DFT results

## VMoN2 in P63/mmc
r²SCAN results
bulk modulus: 293 GPa

## MnWSiS6 in Pc
r2SCAN+rVV10 results
volume: 22 Å³/atom

## SrW4Ge in Pmm2
r²SCAN results
formation energy: -0.2 eV/atom

## Fe2AsP in P21/m
GGA-PBEsol results
formation energy: -0.5 eV/atom

## Ti3Mn3C in Fd-3m
GGA-PBEsol results
bulk modulus: 214 GPa

## monoclinic dicopper tin trisulfide(13-1) surface
r2SCAN+rVV10 results
surface energy: 0.5 J/m2

## Mg2FeCoGe2 in P-4m2
r²SCAN results
net magnetic moment: 0.0 μB/atom

## Ge3Se4 in Pm
r2SCAN+rVV10 results
volume: 26 Å³/atom

## AlTa3N6 in P-4m2
r²SCAN results
density: 9.55 g/cm³
energy above competing phases: 315 meV/atom
cohesive energy: 6.65 eV/atom

## As2PoSe2 in R-3m
r2SCAN+D4 results
formation energy: 0.0 eV/atom

## Sc8Ti10N21 in Cm
r2SCAN, harmonic results
lowest optical phonon at Γ (negative if imaginary) by r2SCAN: 44 cm⁻¹
highest phonon at Γ without the LO shift by r2SCAN: 710 cm⁻¹
lowest phonon among the waves that double the cell (negative if imaginary) by r2SCAN: -59 cm⁻¹
most imaginary phonon (negative, or 0 if there is none) by r2SCAN: -59 cm⁻¹
top of the phonon spectrum by r2SCAN: 715 cm⁻¹

## Sr3WCr2MnCu2 in P-3m1
r²SCAN results
volume: 27 Å³/atom

## CsPN2 in C2/c
HSE results
theoretical least direct gap: 4.60 eV
density: 3.96 g/cm³
energy above competing phases: -18 meV/atom

## FeZn in P4/mmm
r²SCAN results
density: 8.04 g/cm³
energy above competing phases: 10 meV/atom
cohesive energy: 3.08 eV/atom
states at Fermi level: 0.40 per eV per atom

## α-silver vanadium trioxide
r2SCAN+rVV10 results
net magnetic moment: 0.0 μB/atom

## stannous oxide (SnO) in P21/c
r2SCAN+U+rVV10 results
formation energy: -1.4 eV/atom
measured: SnO (P4/nmm): formation enthalpy -1.48 eV/atom (single crystal, 298 K)

## TiGeNbTe4 in P21/c
r2SCAN+rVV10 results
net magnetic moment: 0.0 μB/atom

## Ti2Co3RhIn2 in Pn-3m
r²SCAN results
shear modulus: 79 GPa
Young's modulus: 204 GPa

## TiV2S7 in P-1
HSE06+D3 results
theoretical band gap: 0.5 eV

## CuNiCoSnS4 in P-421m
r2SCAN+rVV10 results
net magnetic moment: 0.0 μB/atom

## MgBe10C4N2 in R-3m
r²SCAN results
density: 2.66 g/cm³
energy above competing phases: 10 meV/atom
cohesive energy: 5.24 eV/atom

## La5Rh3Se2(01-15) surface in R-3m
r²SCAN results
surface energy: 0.8 J/m2

## SrGaO in P21/m
r²SCAN results
density: 5.31 g/cm³
energy above competing phases: 69 meV/atom
cohesive energy: 4.43 eV/atom
states at Fermi level: 0.11 per eV per atom

## Zr3BN5 in Pnma
PET-MAD, harmonic, on a structure that the potential relaxed and DFT didn't results
lowest optical phonon at Γ (negative if imaginary) by a learned potential: 42 cm⁻¹
highest phonon at Γ without the LO shift by a learned potential: 1259 cm⁻¹
lowest phonon among the waves that double the cell (negative if imaginary) by a learned potential: 36 cm⁻¹
most imaginary phonon (negative, or 0 if there is none) by a learned potential: 0 cm⁻¹
top of the phonon spectrum by a learned potential: 1259 cm⁻¹
mean phonon frequency by a learned potential: 444 cm⁻¹